Simulation summary

r2SCAN+rVV10 predicts that a C atom (in a molecule with no bond to the surface; bonded to H, C and N; 0.2 Å above the adsorbate-free surface's top heavy atom) of intact adsorbed imidazole on α-cristobalite SiO2(101) with 2.4 OSiMe3 and 2.4 OH per nm² (coverage 0.61 per nm²) (remark: one of several forms of this termination) has a d(C–H) of 1.08 Å, a d(C–C) of 1.37 Å and a d(C–N) of 1.37 Å.
r2SCAN+rVV10 gives a C atom (in C9H21O3Ti; bonded to 3 H and C; one of 6 alike) of the adsorbed product of the step O-H* + Ti(OiPr)4 → O-Ti(OiPr)3* + iPrOH on ZnO(10-10) (wurtzite), hydroxylated, with 3.0 terminal OH/nm², 3.0 bridging OH/nm² and 3.0 H2O/nm² (adsorbed at an areal density of 0.75/nm²) (remark: the product may have lower forms) a d(C–H) of 1.09 Å, a d(C–C) of 1.52 Å and a height relative to the topmost heavy atom of the surface before adsorption of 4.3 Å.
r2SCAN+rVV10 predicts that a C atom (bonded to H, O and C, and to O of the surface) of intact adsorbed MeCHO on hydroxylated m-ZrO2(-111) at a bridging OH coverage of 4.5 nm⁻² (adsorbed at an areal density of 0.75/nm²) (remark: a bond of the surface opens) has a d(C–H) of 1.10 Å, a d(C–O) of 1.36 Å, a d(C–C) of 1.51 Å, a C(adsorbate)-O(surface) bond distance of 1.49 Å and a height relative to the topmost heavy atom of the surface before adsorption of 1.3 Å.
r2SCAN+rVV10 predicts that a C atom (bonded to H, N and C; one of 2 alike) of intact adsorbed pyridine on amorphous Ta2O5 bearing 4.7 OH groups per square nanometer (adsorbed at an areal density of 0.79/nm²) (remark: one small patch, and a learned potential made the glass; the surface is metastable, as it has a lower form) has a d(C–H) of 1.08 Å, a d(C–N) of 1.34 Å, a d(C–C) of 1.38 Å and a height relative to the topmost heavy atom of the surface before adsorption of -1.4 Å.